{"formula": "splitting of Mo(CH2CHCH2)(CO)* into co-products Mo(CO)* and CH2CHCH2* on the (110) face of molybdenum", "xc": "RPBE//rev-vdW-DF2", "forward activation barrier from the adsorbed reactant [eV]": 0.76}
{"formula": "elementary step CHNH2* → NH2* + CH* on RhAl(110) with mixed Al/Rh termination", "xc": "optB88-vdW//rev-vdW-DF2", "remark": "the same calculation in rev-vdW-DF2 missed its lab check", "forward activation barrier from the adsorbed reactant [eV]": 0.97}
{"formula": "Co–acac bond cleavage in Co(acac)2 adsorbed on Co(0001) yielding surface-bound Co(acac) and acac fragments", "case": "acac: acetylacetonate", "xc": "RPBE//rev-vdW-DF2", "remark": "it probably has a faster way to split; only an estimate, as no saddle converged; the reactant is unbound in this method, so this means little", "forward activation barrier from the adsorbed reactant [eV]": 1.44}
{"formula": "reaction Ta(CH3NCH2)(N(CH3)2)4* → Ta(N(CH3)2)4* + CH3NCH2* on Al-terminated Al3Ta(110)", "xc": "rev-vdW-DF2", "remark": "this method missed its lab check", "forward activation barrier from the adsorbed reactant [eV]": 1.01}
{"formula": "the reaction Ru(CH3C(CH2)C(CH2)CH2)* → Ru* + CH3C(CH2)C(CH2)CH2* on Ru(10-15)", "xc": "r²SCAN+rVV10//rev-vdW-DF2", "remark": "the same calculation in rev-vdW-DF2 missed its lab check; the saddle has no imaginary mode on a rigid slab; the barrier may be far too high, as the path may not begin at the reactant's lowest pose", "forward activation barrier from the adsorbed reactant [eV]": 0.82}
{"formula": "reaction cyclo[CH2CHCHCHCHCH]* → C6H6* + H* on Ru/Si-terminated CsCl-type RuSi(110)", "xc": "r²SCAN+rVV10//rev-vdW-DF2", "remark": "the same calculation in rev-vdW-DF2 missed its lab check", "forward activation barrier from the adsorbed reactant [eV]": 0.85}
{"formula": "surface reaction AlH2I* → AlH2* + I* on the Al-terminated γ-TiAl(110) surface", "xc": "r²SCAN+rVV10//rev-vdW-DF2", "remark": "the same calculation in rev-vdW-DF2 missed its lab check; a bond is so stretched that an adsorbate may be little more than its pieces; the slab's lower magnetic state isn't used", "forward activation barrier from the adsorbed reactant [eV]": 0.45}
{"formula": "surface decomposition of SiClF* to SiF* + Cl* on the Si termination of CoSi2(111)", "xc": "rev-vdW-DF2", "remark": "this method missed its lab check", "forward activation barrier from the adsorbed reactant [eV]": 0.80}
{"formula": "elementary step cyclo[CH(SiCl)CHCHCHCH]* → cyclo[CH(Si)CHCHCHCH]* + Cl* over Si-terminated IrSi(011) (lattice parameters b < a < c)", "xc": "optB88-vdW//rev-vdW-DF2", "remark": "the same calculation in rev-vdW-DF2 missed its lab check; the saddle is mainly another motion than the bond's breaking", "forward activation barrier from the adsorbed reactant [eV]": 0.69}
{"formula": "the reaction CO2* → CO* + O* on Al-terminated θ-CuAl2(001)", "xc": "optB88-vdW//rev-vdW-DF2", "remark": "the same calculation in rev-vdW-DF2 missed its lab check; the surface itself rearranges; the saddle is mainly another motion than the bond's breaking", "forward activation barrier from the adsorbed reactant [eV]": 0.43, "apparent activation barrier, referenced to the gas-phase reactant [eV]": -1.14}
{"formula": "the reaction CHNH* → HCN* + H* on Mo/N-terminated β-Mo2N(001)", "xc": "rev-vdW-DF2", "remark": "this method missed its lab check", "forward activation barrier from the adsorbed reactant [eV]": 1.11}
{"formula": "chlorine loss from adsorbed SiCl3N(CH3)2 (SiCl3N(CH3)2* → SiCl2N(CH3)2* + Cl*) on the Si/Ti-terminated C54-TiSi2(131) slab with bulk axes a < b < c", "xc": "rev-vdW-DF2", "remark": "this method missed its lab check", "forward activation barrier from the adsorbed reactant [eV]": 0.13, "apparent activation barrier, referenced to the gas-phase reactant [eV]": -1.06}
{"formula": "surface decomposition of CH3C(CH)N* to CH3CCH* + N* on the Si termination of Mo3Si(110)", "xc": "r²SCAN+rVV10//rev-vdW-DF2", "remark": "the same calculation in rev-vdW-DF2 missed its lab check", "forward activation barrier from the adsorbed reactant [eV]": 1.51}
{"formula": "F ligand detachment on Al-terminated Al3Ti(110) (Al(N(CH3)2)F → Al(N(CH3)2) + F, all species adsorbed)", "xc": "rev-vdW-DF2", "remark": "this method missed its lab check", "forward activation barrier from the adsorbed reactant [eV]": 1.01}
{"formula": "reaction Ir(EtCp)* → Ir* + (EtCp)* on Al/Ir-terminated IrAl(110)", "xc": "RPBE//rev-vdW-DF2", "remark": "the barrier may be too low, as DFT didn't follow the whole path; a much lower path may exist; DFT didn't follow the whole path", "forward activation barrier from the adsorbed reactant [eV]": 2.79}
{"formula": "bond-breaking step that turns adsorbed CH3CNHCH2 into adsorbed CH3CNCH2 plus hydrogen adatom on Ni/Si-terminated NiSi(111)", "xc": "rev-vdW-DF2", "remark": "this method missed its lab check", "forward activation barrier from the adsorbed reactant [eV]": 1.01}